DFT results

1. amorphous InGaZnO₄ with a low mass density of 5.24 g cm⁻³, O atom (bonded to 2 In and 1 Ga; 3.68 Å from the defect) at an O vacancy (charge +2; the missing O was bonded to 1 In, 1 Ga and 1 Zn; nearest metals In at 2.6 Å, Zn at 2.9 Å and Zn at 3.4 Å): r²SCAN (remark: such values missed their lab check; a learned potential made the glass; includes a lasting rearrangement of the glass) quadrupole coupling C_Q of ¹⁷O 4.69 MHz, field-gradient asymmetry η 0.54